Simulation summary

Formula; Space group; Case; Theory; Result
In2Ga2P3As; P3m1; -; HSE06 hybrid DFT; calculated minimum vertical band gap 0.988 eV
MgGeO3; Pbca; -2.25% biaxial strain in the (001) plane; rigid-ion Morse (force field); minimum optical phonon frequency ω_min at the Γ point (imaginary modes negative) 46.99 cm^-1